[r²SCAN] YNiGe (No. 62): yttrium electric field gradient (V_zz) = 1.66 ×10²¹ V/m², electric field gradient asymmetry η at the yttrium nucleus = 0.52, nickel electric field gradient (V_zz) = 3.15 ×10²¹ V/m², electric field gradient asymmetry η at the nickel nucleus = 0.79, magnitude of e²qQ/h at the Ni site = 12.3 MHz, highest-frequency Ni NQR line = 6.78 MHz
[r2SCAN+U] CuRhTeO6 (No. 15): copper electric field gradient (V_zz) = -21.3 ×10²¹ V/m², electric field gradient asymmetry η at the copper nucleus = 0.35, magnitude of e²qQ/h at the Cu site = 113 MHz, highest-frequency Cu NQR line = 57.8 MHz, rhodium electric field gradient (V_zz) = 7.66 ×10²¹ V/m², electric field gradient asymmetry η at the rhodium nucleus = 0.15
[r²SCAN] Mo2GaB (No. 194): molybdenum electric field gradient (V_zz) = 1.54 ×10²¹ V/m², electric field gradient asymmetry η at the molybdenum nucleus = 0.00, magnitude of e²qQ/h at the Mo site = 0.821 MHz, highest-frequency Mo NQR line = 0.246 MHz, gallium electric field gradient (V_zz) = -9.91 ×10²¹ V/m², electric field gradient asymmetry η at the gallium nucleus = 0.00
[r²SCAN] CaCePt4 (No. 216): calcium electric field gradient (V_zz) = -0.01 ×10²¹ V/m²
[r2SCAN+rVV10] TiTaTe4 (C2/m): titanium electric field gradient (V_zz) = -3.56 ×10²¹ V/m², electric field gradient asymmetry η at the titanium nucleus = 0.16, magnitude of e²qQ/h at the Ti site = 21.3 MHz, highest-frequency Ti NQR line = 4.55 MHz, tantalum electric field gradient (V_zz) = -17.7 ×10²¹ V/m², electric field gradient asymmetry η at the tantalum nucleus = 0.21
[r²SCAN] BaCrPdAs2 (No. 119): barium electric field gradient (V_zz) = -4.57 ×10²¹ V/m², electric field gradient asymmetry η at the barium nucleus = 0.00, magnitude of e²qQ/h at the Ba site = 26.1 MHz, highest-frequency Ba NQR line = 13.0 MHz, chromium electric field gradient (V_zz) = 0.81 ×10²¹ V/m², electric field gradient asymmetry η at the chromium nucleus = 0.00
[r²SCAN] Sr2Ca7Mg2 (No. 12): strontium electric field gradient (V_zz) = -1.83 ×10²¹ V/m², electric field gradient asymmetry η at the strontium nucleus = 0.88, magnitude of e²qQ/h at the Sr site = 13.5 MHz, highest-frequency Sr NQR line = 2.10 MHz, magnesium electric field gradient (V_zz) = -0.25 ×10²¹ V/m², electric field gradient asymmetry η at the magnesium nucleus = 0.50
[r²SCAN] Cu3VSeS3 (No. 160): copper electric field gradient (V_zz) = -1.75 ×10²¹ V/m², electric field gradient asymmetry η at the copper nucleus = 0.13, magnitude of e²qQ/h at the Cu site = 9.30 MHz, highest-frequency Cu NQR line = 4.66 MHz, vanadium electric field gradient (V_zz) = 0.67 ×10²¹ V/m², electric field gradient asymmetry η at the vanadium nucleus = 0.00
[r²SCAN] LaP7 (No. 14): lanthanum electric field gradient (V_zz) = 5.48 ×10²¹ V/m², electric field gradient asymmetry η at the lanthanum nucleus = 0.74, magnitude of e²qQ/h at the La site = 27.3 MHz, highest-frequency La NQR line = 5.51 MHz
[r²SCAN] SrRh2Cu4 (I4/mmm): copper electric field gradient (V_zz) = -4.59 ×10²¹ V/m², electric field gradient asymmetry η at the copper nucleus = 0.82, magnitude of e²qQ/h at the Cu site = 24.4 MHz, highest-frequency Cu NQR line = 13.5 MHz
[r2SCAN+rVV10] Sn2Se2S (Cmc21): sulfur electric field gradient (V_zz) = 5.29 ×10²¹ V/m², electric field gradient asymmetry η at the sulfur nucleus = 0.38, magnitude of e²qQ/h at the S site = 8.88 MHz, highest-frequency S NQR line = 4.55 MHz
[r2SCAN+rVV10] Cs2PoSe (No. 62): selenium electric field gradient (V_zz) = -23.9 ×10²¹ V/m², electric field gradient asymmetry η at the selenium nucleus = 0.65